We ran HSEsol on a Sn_Ga-Zn_Ga pair in monoclinic gallia (ground-state structure at each charge state q) (remark: its two charges lie on unlike sites or axes; not checked against measurements) and found that its (+/0) thermodynamic transition level above the valence band edge is 0.51 eV, its pressure derivative of the (+1/0) level position above the valence-band maximum is 1 meV/GPa and its ∂(E_CBM − ε(+1/0))/∂P is 43 meV/GPa.

When Sb on Si's site next to interstitial Si in diamond cubic Si (space group Fd-3m) (net spin 1 μB at charge 0 and 0 μB at charge -1) is calculated with HSE06 (remark: it has rearranged away from the named sites), the (0/−) thermodynamic transition level above the valence band edge is 0.83 eV and the (0/−) thermodynamic transition level below the conduction band edge is 0.31 eV.

When Oᵢ in α-aluminum trifluoride (space group No. 167) is calculated with DD-RSH-CAM (remark: a lower state may be missing; the guest may have taken a host atom's site; a charge may not be stable; the host's gap may be too wide; this method missed its lab check), the (−/2−) thermodynamic transition level above the valence band edge is 9.70 eV and the (−/2−) thermodynamic transition level below the conduction band edge is 5.83 eV.

When Sn_Te in CdMg₃Te₄ (space group No. 215) (alloy with an ordered atomic arrangement) is calculated with HSE06 (remark: spin-orbit coupling matters here, and is left out; the host's gap may be too narrow), the (−/2−) thermodynamic transition level above the valence band edge is 2.41 eV and the (−/2−) thermodynamic transition level below the conduction band edge is 0.34 eV.

When Ir on Pb's site in Pb2ZrTiO6 (space group R3m) (on the 3a site with 9 O neighbours at a mean 2.77 Å) is calculated with DD-RSH-CAM (remark: a lower state may be missing; spin-orbit coupling matters here, and is left out; less sure for a partly filled d or f shell), the (0/−) thermodynamic transition level above the valence band edge is 2.20 eV and the (0/−) thermodynamic transition level below the conduction band edge is 2.22 eV.

We ran DD-RSH-CAM + a hydrogenic model with r2SCAN's band mass on interstitial K in 1T-HfS2 (space group P-3m1) (remark: a lower state may be missing; this method missed its lab check) and found that its (+/0) thermodynamic transition level above the valence band edge is 2.04 eV and its (+/0) thermodynamic transition level below the conduction band edge is 0.02 eV.

When Pdᵢ in tausonite (strontium titanium oxide) is calculated with HSE06 (remark: a lower state may be missing; less sure for a partly filled d or f shell; the host's gap is unsure; this method missed its lab check), the (2+/+) thermodynamic transition level above the valence band edge is 2.76 eV, the (2+/+) thermodynamic transition level below the conduction band edge is 0.57 eV, the (+/0) thermodynamic transition level above the valence band edge is 3.14 eV and the (+/0) thermodynamic transition level below the conduction band edge is 0.20 eV.

We ran r2SCAN on a P_N-V_Ga pair in α-gallium(III) nitride (total magnetic moment 0 μB for q = -1 and 1 μB for q = -2) (remark: the same atoms are lower as another defect; this method missed its lab check) and found that its (−/2−) thermodynamic transition level above the valence band edge is 1.77 eV and its (−/2−) thermodynamic transition level below the conduction band edge is 0.60 eV.